DFT results

compound, symmetry, theory, remark, energy of mixing from VRu and ZrRu in the Pm-3m structure [meV/atom]
Zr3VRu4, Im-3m, AM05, doubtful: it includes the strain energy of another functional's geometry, 86.01